- the reaction MoHCp(CO)3(g) + 1/2 (CH3)2NNH2(g) → Mo(s) + CpH(g) + 1/4 CH2CHCCH(g) + 1/2 CH3NCH2(g) + 3/2 CO2(g) + 1/2 HCN(g): RPBE//rev-vdW-DF2 (remark: this method missed its lab check, putting depositions too far uphill) reaction energy (electronic) 0.43 eV, Gibbs free energy change at 200 °C for gaseous reactants and products each at 1 bar -1.14 eV, Gibbs free energy change at 300 °C for gaseous reactants and products each at 1 bar -1.45 eV, Gibbs free energy change at 400 °C for gaseous reactants and products each at 1 bar -1.76 eV
- net process consuming one IrF6(g) and 3/4 Si2H6(g) and releasing 3/2 SiF4(g) and 9/4 H2(g) per atom of solid Ir deposited: r2SCAN+rVV10//rev-vdW-DF2 (remark: this method missed its lab check, putting depositions too far uphill) reaction energy (electronic) -14.30 eV, Gibbs free energy change at 200 °C for gaseous reactants and products each at 1 bar -15.34 eV, Gibbs free energy change at 300 °C for gaseous reactants and products each at 1 bar -15.54 eV, Gibbs free energy change at 400 °C for gaseous reactants and products each at 1 bar -15.74 eV
- the reaction 3 Al(C2H5)3(g) + RhF6(g) → RhAl(s) + 2 AlF3(g) + 9 C2H4(g) + 9/2 H2(g): RPBE//rev-vdW-DF2 (remark: this method missed its lab check, putting depositions too far uphill) reaction energy (electronic) -9.55 eV, Gibbs free energy change at 200 °C for gaseous reactants and products each at 1 bar -18.03 eV, Gibbs free energy change at 300 °C for gaseous reactants and products each at 1 bar -19.52 eV, Gibbs free energy change at 400 °C for gaseous reactants and products each at 1 bar -21.00 eV
- the reaction Ru(EtCp)2(g) + [Al(CH3)2Cl]2(g) → RuAl(s) + Al(CH3)Cl2(g) + 2.12 cyclo[C(CHCH3)CHCHCHCH](g) + 7/10 H2(g) + 2.16 CH4(g): r2SCAN+rVV10//rev-vdW-DF2 (remark: this method missed its lab check, putting depositions too far uphill) reaction energy (electronic) 2.00 eV, Gibbs free energy change at 200 °C for gaseous reactants and products each at 1 bar -1.06 eV, Gibbs free energy change at 300 °C for gaseous reactants and products each at 1 bar -1.63 eV, Gibbs free energy change at 400 °C for gaseous reactants and products each at 1 bar -2.20 eV
- reaction Ti(N(CH3)2)4(g) + 2 SiH2I2(g) → TiSi2(s) + 4 CH3NCH2(g) + 2 H2(g) + 4 HI(g): rev-vdW-DF2 (remark: this method missed its lab check, putting depositions too far uphill) reaction energy (electronic) 7.21 eV, Gibbs free energy change at 200 °C for gaseous reactants and products each at 1 bar 1.93 eV, Gibbs free energy change at 300 °C for gaseous reactants and products each at 1 bar 1.00 eV, Gibbs free energy change at 400 °C for gaseous reactants and products each at 1 bar 0.07 eV
- the reaction Rh(CH2CHCH2)3(g) + 51/4 O2(g) → Rh(s) + 9 CO2(g) + 15/2 H2O(g): rev-vdW-DF2 (remark: this method missed its lab check, putting depositions too far uphill) reaction energy (electronic) -54.43 eV, Gibbs free energy change at 200 °C for gaseous reactants and products each at 1 bar -55.64 eV, Gibbs free energy change at 300 °C for gaseous reactants and products each at 1 bar -55.97 eV, Gibbs free energy change at 400 °C for gaseous reactants and products each at 1 bar -56.30 eV
- reaction TaF5(g) + H2(g) + NH3(g) → TaN(s) + 5 HF(g): optB88-vdW//rev-vdW-DF2 (remark: this method missed its lab check, putting depositions too far uphill) reaction energy (electronic) 3.83 eV, Gibbs free energy change at 200 °C for gaseous reactants and products each at 1 bar 2.70 eV, Gibbs free energy change at 300 °C for gaseous reactants and products each at 1 bar 2.46 eV, Gibbs free energy change at 400 °C for gaseous reactants and products each at 1 bar 2.22 eV
- the reaction Ni(PF3)4(g) + 2 SiH3CH3(g) → NiSi2(s) + 4 PF3(g) + 2 H2(g) + 2 CH4(g): optB88-vdW//rev-vdW-DF2 (remark: this method missed its lab check, putting depositions too far uphill) reaction energy (electronic) 0.29 eV, Gibbs free energy change at 200 °C for gaseous reactants and products each at 1 bar -3.06 eV, Gibbs free energy change at 300 °C for gaseous reactants and products each at 1 bar -3.71 eV, Gibbs free energy change at 400 °C for gaseous reactants and products each at 1 bar -4.35 eV
- reaction 3 Ir(CH2CHCH2)(CO)3(g) + 5/3 Si3H8(g) → Ir3Si5(s) + 3 CH3CHCH2(g) + 9 CO(g) + 31/6 H2(g): rev-vdW-DF2 (remark: this method missed its lab check, putting depositions too far uphill) reaction energy (electronic) -1.92 eV, Gibbs free energy change at 200 °C for gaseous reactants and products each at 1 bar -9.81 eV, Gibbs free energy change at 300 °C for gaseous reactants and products each at 1 bar -11.34 eV, Gibbs free energy change at 400 °C for gaseous reactants and products each at 1 bar -12.85 eV
- reaction 11/4 Mo3Si(s) + SiH3CH3(g) → 5/4 Mo5Si3(s) + Mo2C(s) + 3 H2(g): optB88-vdW//rev-vdW-DF2 (remark: not checked against measurements) reaction energy (electronic) -0.20 eV, Gibbs free energy change at 200 °C for gaseous reactants and products each at 1 bar -1.51 eV, Gibbs free energy change at 300 °C for gaseous reactants and products each at 1 bar -1.71 eV, Gibbs free energy change at 400 °C for gaseous reactants and products each at 1 bar -1.92 eV
- reaction 2 TaI5(g) + 11 Al(CH3)3(g) → Ta2Al(s) + 10 Al(CH3)2I(g) + 13 CH3(g): r2SCAN+rVV10//rev-vdW-DF2 (remark: this method missed its lab check, putting depositions too far uphill) reaction energy (electronic) 16.09 eV, Gibbs free energy change at 200 °C for gaseous reactants and products each at 1 bar 8.10 eV, Gibbs free energy change at 300 °C for gaseous reactants and products each at 1 bar 6.65 eV, Gibbs free energy change at 400 °C for gaseous reactants and products each at 1 bar 5.23 eV
- balanced reaction RuCl4(g) + 2 SiH4(g) ⟶ Ru(s) + 4 H2(g) + 2 SiCl2(g): RPBE//rev-vdW-DF2 (remark: this method missed its lab check, putting depositions too far uphill) reaction energy (electronic) -1.89 eV, Gibbs free energy change at 200 °C for gaseous reactants and products each at 1 bar -3.86 eV, Gibbs free energy change at 300 °C for gaseous reactants and products each at 1 bar -4.23 eV, Gibbs free energy change at 400 °C for gaseous reactants and products each at 1 bar -4.60 eV
- reaction Al3Sc(s) + AlI3(g) → ScI3(s) + 4 Al(s): RPBE//rev-vdW-DF2 (remark: this method missed its lab check, putting depositions too far uphill) reaction energy (electronic) -0.49 eV, Gibbs free energy change at 200 °C for gaseous reactants and products each at 1 bar 0.37 eV, Gibbs free energy change at 300 °C for gaseous reactants and products each at 1 bar 0.53 eV, Gibbs free energy change at 400 °C for gaseous reactants and products each at 1 bar 0.69 eV
- reaction 3 Rh(CH2CHCH2)3(g) + 4/3 Si3H8(g) → Rh3Si4(s) + 9 CH3CHCH2(g) + 5/6 H2(g): optB88-vdW//rev-vdW-DF2 (remark: this method missed its lab check, putting depositions too far uphill) reaction energy (electronic) -11.17 eV, Gibbs free energy change at 200 °C for gaseous reactants and products each at 1 bar -15.01 eV, Gibbs free energy change at 300 °C for gaseous reactants and products each at 1 bar -15.89 eV, Gibbs free energy change at 400 °C for gaseous reactants and products each at 1 bar -16.75 eV
- reaction MoF6(g) + 7/2 SiH3N(CH3)2(g) → MoSi2(s) + 3/2 SiF4(g) + 7/2 HN(CH3)2(g) + 7/2 H2(g): RPBE//rev-vdW-DF2 (remark: this method missed its lab check, putting depositions too far uphill) reaction energy (electronic) -6.99 eV, Gibbs free energy change at 200 °C for gaseous reactants and products each at 1 bar -8.90 eV, Gibbs free energy change at 300 °C for gaseous reactants and products each at 1 bar -9.31 eV, Gibbs free energy change at 400 °C for gaseous reactants and products each at 1 bar -9.73 eV
- the reaction 7 Al(CH3)3(g) + TiF4(g) → Al3Ti(s) + 4 AlF(g) + 21 CH3(g): r2SCAN+rVV10//rev-vdW-DF2 (remark: this method missed its lab check, putting depositions too far uphill) reaction energy (electronic) 40.00 eV, Gibbs free energy change at 200 °C for gaseous reactants and products each at 1 bar 27.22 eV, Gibbs free energy change at 300 °C for gaseous reactants and products each at 1 bar 24.96 eV, Gibbs free energy change at 400 °C for gaseous reactants and products each at 1 bar 22.72 eV